Calculated properties

Q: What does transition-state theory on RPBE//r2SCAN+rVV10 give for the reaction O-Sn(NMe2)3* + OH → O-Sn(NMe2)2(NMeCH2)* + H2O (hydrogen abstraction by a radical; following O-H* + Sn(NMe2)4 → O-Sn(NMe2)3* + HNMe2; the grafted Sn is bonded to one O of the surface) on OH-terminated α-cristobalite SiO2(101), 4.9 single SiOH/nm² (1.63 nm² cell) (remark: not checked against measurements; depends on whether the radical takes a hydrogen bond; the products lie above the transition state; the surface has already gained unpaired spins)?
A: The log10 k (s⁻¹) for barrier crossing from the adsorbed state, 100 °C is 7.7, the log10 k (s⁻¹) for barrier crossing from the adsorbed state, 200 °C is 8.6, the log10 k (s⁻¹) for barrier crossing from the adsorbed state, 300 °C is 9.2 and the log10 k (s⁻¹) for barrier crossing from the adsorbed state, 400 °C is 9.7.